Experimentally, CdSnO3 (perovskite) has a band gap of 3.0 eV. HISS predicts that CdSnO3 [Cmcm] has a theoretical energy band gap of 3.7 eV.
DFT-PBEsol predicts that hexagonal W₄AlC₂As [P-6m2, hexagonal] has a theoretical energy band gap of 0.0 eV.
r2SCAN+rVV10 gives B6P2AsSb3 [P3m1] a theoretical energy band gap of 0.2 eV.
DFT-r2SCAN gives tetragonal ordered In₂As₀.₅P₀.₅Bi [I-4, tetragonal] ((001) in-plane biaxial strain of +1.5%) a theoretical energy band gap of 0.0 eV.
DFT-HSE06 gives trigonal BaYCu₂Ge₂ [P-3m1, trigonal] a theoretical energy band gap of 0.0 eV.
HISS predicts that tetragonal InB₃N₄ [P-4m2, tetragonal] has a theoretical energy band gap of 3.5 eV.
BLYP predicts that HfCu2In [Fm-3m] has a theoretical energy band gap of 0.0 eV.
r2SCANh predicts that trigonal YAgSe₂ [P3m1, trigonal] (at the lattice parameters of YAgS₂) has a theoretical energy band gap of 2.3 eV.
DFT-HSE06 predicts that rhombohedral NaLi₂Sb [R3m, rhombohedral] has a theoretical energy band gap of 1.1 eV.
DFT-PBEsol gives tetragonal BaAuSnGe₂ [I4mm, tetragonal] a theoretical energy band gap of 0.0 eV.
DFT-HSE06 predicts that orthorhombic Hf₂MoTiN₂ [Amm2, orthorhombic] has a theoretical energy band gap of 0.0 eV.
optB86b-vdW gives trigonal CdBeSSe [P3m1, trigonal] a theoretical energy band gap of 1.6 eV.
TASK predicts that rhombohedral CdNiC₂O₆ [R-3, rhombohedral] ((0001) in-plane biaxial strain of -1%) has a theoretical energy band gap of 2.8 eV.
DFT-r2SCAN gives monoclinic ScHfGe₄ [Pm, monoclinic] a theoretical energy band gap of 0.0 eV.
DFT-HSE06 predicts that orthorhombic AlBP₂ [Pmn2₁, orthorhombic] ([100] axis strained uniaxially by +2.25%) has a theoretical energy band gap of 1.3 eV.
DFT-PBEsol predicts that trigonal HfTiSnO₆ [P312, trigonal] (1.5 GPa) has a theoretical energy band gap of 2.1 eV.